{"formula": "Si0.5Ge0.5(100) with Si–OH and Ge–H on every dimer, alternating sides along the dimer row", "case": "Si atom (in SiH3; bonded to 3 H, and to O of the surface) of the adsorbed product of the step O-H* + SiH3(NiPr2) → O-SiH3* + HNiPr2, coverage 0.82 × 10¹⁴ cm⁻²", "xc": "r²SCAN on r²SCAN+rVV10 geometries", "remark": "one random arrangement of the alloy; the product may have lower forms", "Q_Bader of Si (ground state) [e]": 2.78, "final-state Bader charge of Si, including the core-hole charge [e]": 2.12, "core-hole-induced increase in the adsorbate's Bader electron count (overestimates CT)": 0.29}
{"formula": "Ru(0001) fully covered with fcc-site H", "case": "Si atom (in C8H22N2Si; bonded to H and 2 N, and to 2 Ru of the surface) of reacted SiH2(NHtBu)2 (turned into C8H23N2Si (with H from the slab, on Ru)), coverage 0.63 × 10¹⁴ cm⁻²", "xc": "r²SCAN on r²SCAN+rVV10 geometries", "remark": "other products may be lower", "Q_Bader of Si (ground state) [e]": 2.33, "final-state Bader charge of Si, including the core-hole charge [e]": 1.45, "core-hole-induced increase in the adsorbate's Bader electron count (overestimates CT)": 1.28}
{"formula": "adsorbate-free Cu(111)", "case": "Si atom (bonded to 2 O and 2 C) of intact adsorbed SiMe2(OMe)2, coverage 1.14 × 10¹⁴ cm⁻²", "xc": "r²SCAN on r²SCAN+rVV10 geometries", "Q_Bader of Si (ground state) [e]": 2.99}
{"formula": "Ge(100)-(2×1), with one OH and one H on each dimer, and every OH on the same side of the row", "case": "Si atom (in Cl3Si; bonded to 3 Cl, and to O of the surface) of the adsorbed product of the step O-H* + SiCl4 → O-SiCl3* + HCl, coverage 0.78 per nm²", "xc": "r²SCAN on r²SCAN+rVV10 geometries", "remark": "the product may have lower forms", "Q_Bader of Si (ground state) [e]": 3.00, "final-state Bader charge of Si, including the core-hole charge [e]": 2.63, "core-hole-induced increase in the adsorbate's Bader electron count (overestimates CT)": 0.33}
{"formula": "clean AlN(10-10) surface", "case": "Si atom (bonded to 3 H and N) of intact adsorbed SiH3(NiPr2), coverage 1.08 × 10¹⁴ cm⁻²", "xc": "r²SCAN on r²SCAN+rVV10 geometries", "remark": "at best metastable, as a reacted form is lower", "Q_Bader of Si (ground state) [e]": 2.71, "final-state Bader charge of Si, including the core-hole charge [e]": 1.88, "core-hole-induced increase in the adsorbate's Bader electron count (overestimates CT)": 0.22}
{"formula": "uncovered (111) face of CoSi2 with a terminal silicon–cobalt–silicon trilayer", "case": "surface Si atom (bonded to 3 Co and 3 Si, and to Cl and Mo of the adsorbate; 0.1 Å below the adsorbate-free surface's top heavy atom) beside intact adsorbed MoOCl4, coverage 0.91 × 10¹⁴ cm⁻²", "xc": "r²SCAN on r²SCAN+rVV10 geometries", "remark": "partly dissociated, with a bond stretched by over 18%; at best metastable, as a reacted form is lower", "Q_Bader of Si (ground state) [e]": 0.72, "final-state Bader charge of Si, including the core-hole charge [e]": -0.28}
{"formula": "Si atom occupying an Zr site in amorphous Ni50Zr50", "case": "avg. over sites", "xc": "DFT-r2SCAN", "remark": "a learned potential made the glass", "net atomic charge of Si from Bader analysis [e]": -0.51, "volume of the Bader basin of Si [Å^3]": 17.8, "magnetic moment of the silicon atom, m(Si) [μB]": 0, "d_min(Si–X), X = any neighbouring atom [Å]": 2.34}
{"formula": "Ir(111) slab with a p(2×2) array of O adatoms in threefold fcc positions (¼ monolayer)", "case": "Si atom (bonded to 3 H and N) of intact adsorbed SiH3(NMe2), coverage 0.98 × 10¹⁴ cm⁻²", "xc": "r²SCAN on r²SCAN+rVV10 geometries", "remark": "at best metastable, as a reacted form is lower", "Q_Bader of Si (ground state) [e]": 2.69, "final-state Bader charge of Si, including the core-hole charge [e]": 1.86, "core-hole-induced increase in the adsorbate's Bader electron count (overestimates CT)": 0.43}